| Compound | System | Method | Remark | Result |
|---|---|---|---|---|
| monolayer of MoS2, then modified (S replaced by Cl: 1.4 per nm²) | recoil ejection of Mo from the surface, kick along the outward normal to the Mo atom, which has 5 Mo-S and 1 Mo-Cl bonds to the surface and lies 1.77 Å below the highest atom, 1.40 nm² cell at 0 K | RPBE on r2SCAN geometries | not checked against measurements | unrelaxed removal energy of neutral Mo (all atoms fixed) 10.61 eV |
| aqueous cleavage of the Si-Si bond of SiF2-Si on an edge of a ten-atom silicon cage capped with H, as on a (100) face (a cluster model of silicon), by HF2⁻ with NH4⁺ | associative route in 1 M pre-associated etchant with 3 extra explicit solvent waters | r2SCAN-D4/SMD//B3LYP-D4 | this method missed its lab check | Gibbs free energy barrier at 25 °C (largest rise from the reactants or any preceding minimum) 50.4 kJ/mol; common logarithm of the transition-state theory (TST) rate per bond per second with 1 molar pre-associated etchant at 25 °C 4.0 |
| Si–Si bond cleavage in the silicon cluster model SiH2(OH)-SiH3 by OH⁻ in the presence of N(CH3)4⁺ in aqueous solution | associative route in 1 M pre-associated etchant with 3 extra explicit solvent waters | ωB97M-V/SMD//B3LYP-D4 | this method missed its lab check | relative free energy of the product complex (PC) at 25 °C, with the sum of the isolated reactants set to zero -118.2 kJ/mol |
| hydroxylated α-cristobalite SiO2(101) (single silanols, 4.9 OH/nm²) | reaction O-SiHCl2* + NH3 → O-SiCl2(NH2)* + H2 (co-reactant's ligand exchange; following O-H* + SiHCl3 → O-SiHCl2* + HCl; the grafted Si is bonded to one O of the surface), simulation box cross-sectional area: 1.63 nm2 | r2SCAN+rVV10 | this method missed its lab check on barriers | activation energy Ea measured from the adsorbed state 1.44 eV; barrier height measured from the separated reactants 0.69 eV; reverse activation barrier Ea,r with respect to the adsorbed products 1.55 eV |